Computed values

With r2SCAN+rVV10, we obtain for GeSb4STe6 (P-3m1) a formation energy of -0.1 eV/atom.